Calculated properties

HSE06-D3(BJ)//r2SCAN+rVV10 run on hydroxylated (101) face of α-cristobalite (SiO₂) bearing 4.9 Q³ silanols per nm², etch step (*O)2GeF2 + HF(g) + H2O(g) → (*O)GeF3 + *OH + H2O(g) (HF breaking the Ge-O back bond, with H2O as the proton's relay; once the site has reacted with 1 HF; Ge in place of the reacting Si atom), cell area 1.63 nm² finished: computed energy gap E_g of the thin slab with its surface states prior to the reaction = 7.48 eV, slab HOMO energy vs. vacuum before the reaction step = -9.28 eV, E_LUMO (slab, before reaction, vs. vacuum) = -1.80 eV, computed HOMO–LUMO gap of the thin slab after the step (including surface states, any gaseous product removed) = 6.81 eV, E_HOMO of the reacted slab (E_vac = 0, any gas product removed) = -9.06 eV, E_LUMO − E_vac of the slab (after the step, any gaseous product desorbed) = -2.26 eV
PBE0-D3(BJ)//ωB97X-D3(BJ) run on vapor-phase conversion of Ga(CH₃)₃ and NH₂ into Ga(CH₂)(CH₃)₂ and NH₃ by an abstraction mechanism (remark: the same calculation in ωB97M-V missed its lab check on activation energies) finished: enthalpy of activation at 298 K (doublet pathway, from separated reactants) = 1.4 kJ mol⁻¹
DD-r2SCAN run on diamond cubic Si (Fd-3m), Zn on Si's site next to interstitial F, net spin 1 μB at charge 0 and 0 μB at charge -1 (remark: such values missed their lab check) finished: photoluminescence linewidth at 0 K for recombination of a conduction-band electron with the defect in charge state 0 = 0.16 eV, full width at half maximum of the emission band at 0 K for hole capture at charge -1 = 0.11 eV
r2SCAN on r2SCAN+rVV10 geometries run on β-Si₃N₄(0001) slab terminated by 6.0 NH₂ and 6.0 NH per square nanometer of surface, adsorbed product of the step Cr(CO)6 → Cr(CO)5* + CO, surface concentration Γ = 0.67 nm⁻² (remark: the product may have lower forms) finished: vacuum level with the adsorbate relative to that of the adsorbate-free surface = 1.27 eV
r2SCAN run on NbSi₂ (niobium silicide) (P6₂22, no. 180), Os interstitial migration (remark: not checked against measurements) finished: migration energy along [001] = 1.77 eV, migration barrier in all three dimensions = 1.97 eV, dissolution energy of Os at the rate-limiting saddle point (reference: bulk osmium) = 4.80 eV
r2SCAN+rVV10 run on O-adsorbed NiSi(010) (28.3 atoms/nm² on the bare surface, Pnma setting with b shortest), reaction H2O(g) → O(surface) + H2(g), 1.13 nm² supercell (remark: not checked against measurements; a rebuilt layer, which a real surface needn't reach; r2SCAN+rVV10's magnetism here may be an artefact; the starting surface has a lower form) finished: cumulative average reaction energy up to this coverage, starting from zero = -1.52 eV
transition-state theory with Eckart tunneling on ωB97M-V//ωB97X-D3(BJ) run on gas-phase silyl group transfer between TaI₅ and SiHCl₃ producing Ta(SiCl₃)I₄ and HI (remark: not checked against measurements) finished: decadic logarithm of the reaction rate constant in cm³ per molecule per second at 100 °C in the high-pressure limit = -32.2, decadic logarithm of the reaction rate constant in cm³ per molecule per second at 200 °C in the high-pressure limit = -28.8, decadic logarithm of the reaction rate constant in cm³ per molecule per second at 300 °C in the high-pressure limit = -26.6, decadic logarithm of the reaction rate constant in cm³ per molecule per second at 400 °C in the high-pressure limit = -25.0
HSE06+D3(BJ) run on H at an interstitial site near the interface between the MoS₂ monolayer and its amorphous SiO₂ overlayer, monolayer MoS₂, 0.4 Å from interface 2, O CN = 1 at q = +1, S CN = 1 at q = -1 (remark: one site in one model; includes a wider rearrangement of the stack; this method missed its lab check; includes rebonding) finished: total mass-weighted displacement, +1/-1 = 7.1 amu^½ Å
rev-vdW-DF2 run on HCOOH* → CHOH* + O* on EtCp-precovered Rh(111) (1.9 EtCp/nm²), supercell area of 1.57 nm² finished: r(O···C) of the scissile bond in the transition structure = 2.06 Å, rigid-slab imaginary frequency at the first-order saddle point, given as a positive number = 365 cm⁻¹, net QTAIM charge on the adsorbate in the transition state = -0.65 e, zero-point energy contribution to the forward activation barrier = -0.03 eV
PBEsol run on W, Au–vacancy pair, at the lowest point of the migration energy curve (remark: this method missed its lab check) finished: relaxation volume ΔV_rel = -5.0 Å³
r2SCAN run on MoSi₂ (molybdenum silicide) (I4/mmm, no. 139), cleavage fracture on a (001) plane decorated with P_Si substitutional defects, C11b structure, 2.44 P per nm² or 1 per 4 primitive cells of the plane, charge-neutral cell, cleaved between atomic planes 1.33 Å apart, Si-terminated on both sides finished: traction at a rigid opening displacement of 0.25 Å = 26.7 GPa, traction at a rigid opening displacement of 0.45 Å = 33.3 GPa, traction at a rigid opening displacement of 0.56 Å = 34.1 GPa, traction at a rigid opening displacement of 0.65 Å = 33.7 GPa, traction at a rigid opening displacement of 0.9 Å = 29.3 GPa, traction at a rigid opening displacement of 1.4 Å = 15.9 GPa
r2SCAN run on amorphous 1:4:1 indium-gallium-zinc oxide, O atom (bonded to 2 Ga and 1 Zn; 3.85 Å from the defect) at interstitial H (charge -1; as a hydroxyl; nearest metals Ga at 2.5 Å, Zn at 2.7 Å, In at 2.7 Å, Ga at 3.0 Å and In at 3.0 Å) (remark: not checked against measurements; a learned potential made the glass; it may ionize in a larger cell; metals trap two of the electrons, and in HSE06 such forms are almost never as stable as charge +1; includes a lasting rearrangement of the glass; without the cell's charged background, about 0.2 eV higher per unit of positive charge; with the core hole its sign may differ) finished: O 1s BE shift (initial state only) vs. mean O BE of the defect-free film = -0.30 eV, initial-state oxygen 1s core-electron binding energy minus that of the same atom without the defect = 0.01 eV
HSE06 on r2SCAN geometries run on gallium zinc oxide (amorphous, 1 Ga per 1 Zn), Ga atom (bonded to 4 O; 3.36 Å from the defect) at an O vacancy (charge +2; the missing O was bonded to 4 Zn; nearest metals Zn at 2.3 Å, Zn at 2.5 Å, Zn at 2.7 Å, Zn at 2.7 Å and Ga at 3.3 Å) (remark: such values missed their lab check; a learned potential made the glass) finished: NQCC C_Q for Ga-71 = -9.1 MHz
optB86b-vdW on r2SCAN geometries run on Ti3SiC2 (P63/mmc), Mg on Si's site (remark: not checked against measurements) finished: defect formation energy of dissolved Mg, chemical potentials fixed by bulk Mg and bulk Si = 1.51 eV
r2SCAN run on indium gallium oxide (amorphous, 2 In per 1 Ga), Ga atom (neighbours O at 1.83, 1.87, 1.88 and 1.88 Å; nearest metal In at 3.07 Å; 2.28 Å from the defect) at an O vacancy (charge +2; the missing O was bonded to 2 In and 2 Ga; nearest metals Ga at 2.3 Å, Ga at 2.3 Å, In at 2.4 Å, In at 2.4 Å and In at 3.6 Å) (remark: such values missed their lab check; a learned potential made the glass; the sign means little, as η is near 1) finished: NQCC C_Q for Ga-71 = 18.7 MHz, electric-field-gradient (EFG) asymmetry η = 0.93
r2SCAN run on monoclinic HfO₂ (P2₁/c, no. 14), Hf-site Sc complexed with Hf-site Ta, q = 0 (remark: such values missed their lab check) finished: O 1s E_B(defective) − E_B(pristine) in the initial-state picture for an atom 1.2 Å from the defect centre = 0.16 eV, O 1s E_B(defective) − E_B(pristine) in the initial-state picture for an atom 1.3 Å from the defect centre = 0.34 eV, O 1s E_B(defective) − E_B(pristine) in the initial-state picture for an atom 2.4 Å from the defect centre = 0.59 eV, O 1s E_B(defective) − E_B(pristine) in the initial-state picture for an atom 2.5 Å from the defect centre = -0.30 eV, O 1s E_B(defective) − E_B(pristine) in the initial-state picture for an atom 2.6 Å from the defect centre = 0.10 eV, O 1s E_B(defective) − E_B(pristine) in the initial-state picture for an atom 2.7 Å from the defect centre = -0.15 eV
rev-vdW-DF2 run on adsorbate-free InP(110), band of the umbrella of CH3 bonded to N (mixed with the antisymmetric deformation of CH3 bonded to Si; 2 modes per cell) at the reacting site after the step SiMe3(NMe2) → SiMe3* + NMe2*, 1.5 nm² surface cell (remark: not checked against measurements; the product may have lower forms) finished: absolute IR intensity A per cell (E-field perpendicular to the surface) = 4.8 km/mol
HSE06 run on interstitial H near the interface of SiO2 on Si(111), 0.8 Å into the Si from interface 1, bonded to 2 Si at charge +1, bonded to 1 Si at charge -1 (remark: one site in one model; its depth differs with its charge) finished: total spin magnetization in charge state -1 = 0.00 Bohr magnetons, H–Si bond length, the shortest bond of the H atom, in charge state -1 = 1.683 Å, partial charge of the hydrogen atom from intrinsic atomic orbitals, charge state -1 = -0.24 e
B3LYP-D4/C-PCM run on the first transition state in the aqueous cleavage of the Y-O bond of YCl2(H2O)-OY(OH)2(H2O) (a cluster model of Y2O3) by H2O2 (keeping its O-O bond), 3 further explicit waters, etchant at 1 mol/L, a path on which the metal first binds the new group; at this point: Y-O forms finished: imaginary frequency magnitude = 114 cm⁻¹, incipient Y–O bond length = 2.781 Å, entering group–reaction centre–leaving group angle = 69 degrees
TASK run on SiO₂/4H-SiC(11̄00) interface with one nearby C atom replaced by Si, 4-fold Si-coordinated site in 4H-SiC, 2.1 Å away from interface 2 (remark: one site in one model; a metastable level in HSE06; includes a wider rearrangement of the stack; its depth differs with its charge; the same calculation in HSE06 missed its lab check) finished: +2/+1 trap level above the valence band edge of 4H-SiC = 0.27 eV
r2SCAN run on amorphous In-Ga-Zn oxide (In:Ga:Zn = 2:1:3), O atom (bonded to 1 In, 1 Ga and 2 Zn; 3.01 Å from the defect) at an O vacancy holding one H (charge -1; as H on metal; the missing O was bonded to 1 In and 3 Zn; nearest metals In at 1.6 Å, Zn at 2.0 Å, Zn at 2.0 Å, Zn at 2.2 Å and Zn at 3.1 Å) (remark: such values missed their lab check; a learned potential made the glass; it may ionize in a larger cell; metals trap two of the electrons, and in HSE06 such forms are almost never as stable as charge +1) finished: ¹⁷O NMR quadrupolar coupling parameter C_Q = 2.05 MHz, electric-field-gradient (EFG) asymmetry η = 0.80
RPBE on rescaled rev-vdW-DF2 geometries run on Hf substituting for one Ni atom in the outermost layer of the ferromagnetic Ni(100) surface (remark: the same calculation in rev-vdW-DF2 missed its lab check on pure metals) finished: Hf-for-Ni substitutional energy E_subst (reference states: pure solid Hf, pure ferromagnetic solid Ni) = -1.59 eV, energy of segregation from the corresponding site 5.2 Å deep to this site (negative if favorable) = -0.44 eV
rev-vdW-DF2 run on HCHO on the (0001) surface of ruthenium precovered with 2.9 CH₂CHCH₂ species per nm², supercell area of 1.02 nm² finished: minimum bond length from adsorbed-species carbon to surface ruthenium = 2.15 Å, minimum bond length from adsorbed-species hydrogen to surface ruthenium = 1.88 Å, minimum bond length from adsorbed-species oxygen to surface ruthenium = 2.06 Å, longest intra-adsorbate C-H bond length = 1.20 Å, intramolecular C–O bond length of the adsorbed species = 1.36 Å
LAK on r2SCAN geometries run on indium gallium oxide (amorphous, 3 In per 1 Ga), Ga atom (bonded to 6 O at 1.90 to 2.17 Å), melt-quench model no. 7, without defects (remark: such values missed their lab check; a learned potential made the glass) finished: NQCC C_Q for Ga-71 = -11.8 MHz
r2SCAN on HSE06 geometries run on AlN (aluminum nitride), Al-site Os, charge -2, spin 3/2, about C3v symmetry, nucleus: Al with 4 N at 1.87 to 1.90 Å, 5.22 Å from the atom with the most spin, mean of 6 alike (remark: the isotropic part lacks core polarization) finished: isotropic component of the aluminum-27 hyperfine interaction = 3.56 MHz, ²⁷Al anisotropic hyperfine constant b (A∥ = a + 2b) = 0.30 MHz
r2SCAN run on Cu-Al compound Cu₃Al (Pmmn, no. 59), isolated [001] nanowire with a diameter of 0.49 nm, made, a shorter than b, 7 atoms per repeat, as Al₂Cu₅ finished: N_broken/N_bulk for bonds no longer than 3.08 Å in the ideal cut = 50 %, proportion of under-coordinated atoms in the unrelaxed, as-cut geometry = 100 %
r2SCAN on HSE06 geometries run on α-Al2O3 (R-3c), Ge on Al's site next to Zr on Al's site, charge -1, spin 1/2, about C3 symmetry, nucleus: O with 4 Al at 1.86 to 1.98 Å, 3.03 Å from the atom with the most spin, mean of 3 alike (remark: in a test radical the isotropic part was over 25% off the all-electron value) finished: ¹⁷O isotropic hyperfine coupling constant = -19.4 MHz, ¹⁷O dipolar hyperfine coupling T (A∥ = a_iso + 2T) = -2.50 MHz
PBEsol on HSE06 geometries run on hexagonal La₂O₃ (P3̄m1, no. 164), La-site Zr complexed with the O vacancy, charge -2, spin 3/2, on the O site with 4 La at a mean 2.39 Å, about C3v symmetry, nucleus: Zr with 3 O at 2.06 Å, part of the defect, 3.42 Å from the atom with the most spin (remark: hardly checked against measurements for such a metal; the isotropic part is numerically unsure by about 3 MHz; the isotropic part lacks core polarization) finished: isotropic component of the ⁹¹Zr hyperfine tensor = 34.3 MHz
r2SCAN+rVV10 run on Si₀.₅Ge₀.₅(100)-2×1 with one F saturating the dangling bond of each dimer atom, etch step (*Ge)2(*GeF)SiF + F2(g) → (*Ge)(*GeF)SiF2 + *GeF (F2 breaking the Si-Ge back bond), reacting Si: initial d(Si-F) = 1.59 Å, d(Si-Ge) = 2.38, 2.38, 2.46 Å, 2.38 Å bond broken, 1.22 nm² supercell (remark: one random arrangement of the alloy) finished: zero-point energy difference, product minus isolated reactants = 0.06 eV
r2SCAN run on Mg-doped polar orthorhombic HfO₂ (Pca2₁) with Mg on 6.25% of cation sites and charge-compensating vacancies on 3.12% of O sites, uniform switching with polar-spacer interchange, (001) film, ε_biax = -2%, one quasirandom Hf₃₀Mg₂O₆₂ cell (remark: the same calculation in r2SCAN+rVV10 missed its lab check; real films switch at far lower fields) finished: forward intrinsic coercive field (maximum-slope estimate from the switching path) = 13.2 MV/cm, intrinsic E_c from the steepest slope of the path (backward) = 7.6 MV/cm
r2SCAN-D4//ωB97X-D3(BJ) run on gas-phase reaction HfCpCl3 + B(OH)(OSiH3)2 → Hf(OB(OSiH3)2)Cl3 + CpH, second reactant: a molecular model of boron's hydroxyl; surface modeled: silica (remark: not checked against measurements; the new group bends back onto the metal, which a surface may not allow) finished: reaction enthalpy ΔH_r (298 K) = 13.3 kJ mol⁻¹
LAK on r2SCAN geometries run on low-density amorphous InGaZnO₄ (5.53 g/cm³), H on metal at an O vacancy holding one H (charge -1; with two electrons trapped on metals) (remark: such values missed their lab check, which had only other elements; a learned potential made the glass; some sites may ionize in a larger cell; some sites aren't minima in HSE06; some sites include a lasting rearrangement of the glass; most sites are probably less stable than at charge +1) finished: unsigned quadrupolar coupling C_Q of the ²H nucleus, average of 29 sites = 0.066 MHz, smallest absolute ²H quadrupole coupling constant C_Q among 29 sites = 0.024 MHz, max abs(C_Q) for ²H over 29 sites = 0.093 MHz, standard deviation (1σ) of the magnitude of the ²H quadrupolar coupling constant C_Q over 29 sites = 0.018 MHz, average absolute quadrupolar coupling constant C_Q of H-2, 6 sites bonded to 1 Ga = 0.076 MHz